First-principles data

| Formula | Space group | System | Functional | Remark | Result |
|---|---|---|---|---|---|
| bare tetragonal W2N(001), of the β-Mo2N type | - | ordered monolayer of the thiol C18H38S (R-SH → RS* + ½ H2, R = octadecyl) | optB88-vdW on rev-vdW-DF2 geometries | this kind of calculation missed its lab check | packing density with the lowest energy per molecule (out of 3.64 and 5.46) 3.64 molecules/nm² |
| TaN | P-6m2 | Ga on Ta's site, rich limits set by the pure elements or spontaneous vacancies, ignoring other compounds | PBEsol on r²SCAN geometries | not checked against measurements | solution energy (Ta-rich, Ga from bulk Ga) 3.99 eV; solution energy (N-rich, Ga from bulk Ga) 1.32 eV |